With GGA-PBEsol, we obtain for Al2MoN4W in No. 156 (-1.5% uniaxial strain parallel to [0001]) a calculated energy band gap of 0.00 eV.

Calculations on AsB3Sb2 in No. 156 with HSE06@PBE yield a calculated energy band gap of 1.15 eV.

With GGA-PBE, we obtain for HfO8Zr3 in No. 1 (biaxially strained by -1.5% in the (001) plane) a calculated energy band gap of 3.81 eV.

Calculations on Ge3SnTe4 in No. 6 (biaxially strained by -1% in the (001) plane) with rev-vdW-DF2 yield a calculated energy band gap of 0.00 eV.